DFT results

## NbC (Fm-3m), Sc migration by the vacancy mechanism, on Nb's site, paired with a vacancy of Nb
DFT-r2SCAN results
Bader atomic charge of scandium in the transition-state configuration: 1.72 e
magnetic moment of Sc at the transition state: 0 μ_B
relaxation volume at the saddle point: 6.6 Å^3
closest Sc-C contact in the saddle-point configuration: 2.24 Å